{"compound": "MgTe", "space_group": "Imm2", "system": "neutral O interstitial, under +0.5% of biaxial strain in the (110) plane, 32-atom cell", "method": "GGA-PBEsol", "largest shift of a host atom [Å]": 0.824}
{"compound": "Sc3Pd2Cu", "space_group": "P4/mmm", "system": "(110) surface, 4.6 Å film", "method": "TM", "remark": "doubtful: it includes the strain energy of another functional's geometry", "surface energy [J/m2]": 1.5}
{"compound": "monoclinic SnSi7C2", "space_group": "Cm", "system": "neutral missing Si atom (v_{Si}) (site 4 of 7), 30-atom supercell", "method": "GGA-PBEsol", "remark": "doubtful: a missing or small moment may come from starting with too little spin, or none", "density of states within about 0.4 eV of the Fermi level [states/eV per atom]": 0.213}
{"compound": "BaRhIn2", "system": "(001) slab, ≈8 Å thick, In → Al substitution at the outermost In sites", "method": "HSE", "work function [eV]": 3.7}
{"compound": "rhombohedral Y8BiTe4Se3", "space_group": "R-3m", "system": "Br dopant on a Se site (Br_{Se}), 1-in-6 replacement", "method": "r²SCAN", "density of states within about 0.4 eV of the Fermi level [states/eV per atom]": 0.449}
{"compound": "Ta2VO6", "space_group": "P42/mnm", "system": "(100) surface, 7.1 Å film", "method": "GGA-PBEsol", "remark": "not the ground state", "net magnetic moment [μB/atom]": 0.3}
{"compound": "L12 TiIr3", "space_group": "Pm-3m", "method": "HSE", "density of states within about 0.4 eV of the Fermi level [states/eV per atom]": 0.537}
{"compound": "monoclinic RuCu5 (1 0 0)", "space_group": "C2/m", "system": "slab thickness = 3.8 Å", "method": "r2SCAN+SOC", "density of states within about 0.2 eV of the Fermi level [states/eV per atom]": 0.780}